RPBE//r²SCAN+rVV10 gives the reaction O-H* + InMe3 → O-InMe2* + CH4 (first ligand exchange) on GaN(0001) surface with OH on three out of every four top Ga atoms and H$_2$O on the fourth (surface supercell of 1.05 nm²) (remark: r2SCAN+rVV10 missed its lab check on barriers; other bonds change too; the polar slab has an unscreened field) an activation barrier (from the adsorbed state) of 0.43 eV, a transition-state energy (relative to the separated reactants) of 0.64 eV, a reverse barrier (from the adsorbed products) of 1.70 eV and an overall barrier (largest rise from any state to a later one, desorption included) of 0.64 eV.
LAK on r²SCAN geometries gives a Zn atom (bonded to 4 O; 3.81 Å from the defect) at an O vacancy holding one H (charge +1; as H on metal; the missing O was bonded to 1 Ga and 3 Zn; nearest metals Ga at 1.8 Å, Zn at 2.3 Å, Zn at 2.4 Å, Zn at 2.5 Å and Zn at 3.6 Å) in a-Ga-Zn-O (cation ratio Ga:Zn = 1:2) (remark: such values missed their lab check; a learned potential made the glass) a quadrupole coupling C_Q of ⁶⁷Zn of 16.1 MHz.
LAK on r²SCAN geometries gives an O atom (bonded to 1 Ga and 3 Zn at 1.88 to 2.00 Å) in amorphous oxide with a metal composition of In:Ga:Zn = 1:3:6 (defect-free quenched configuration #5) (remark: such values missed their lab check; a learned potential made the glass) a quadrupole coupling C_Q of ¹⁷O of -2.82 MHz.
r2SCAN gives a Ga atom (bonded to 4 O; 2.99 Å from the defect) at an O vacancy (charge 0; the missing O was bonded to 2 In and 1 Ga; nearest metals In at 1.5 Å, Ga at 1.7 Å, Zn at 2.5 Å, In at 2.7 Å and Ga at 3.0 Å) in a-InGaZnO$_4$ (low density, 4.75 g/cc) (remark: not checked against measurements; a learned potential made the glass; includes a lasting rearrangement of the glass; with the core hole its sign may differ) an initial-state Ga 1s binding-energy shift (relative to its element's mean in the defect-free film) of 0.20 eV and an initial-state Ga 1s binding-energy shift (relative to the same atom without the defect) of -0.19 eV.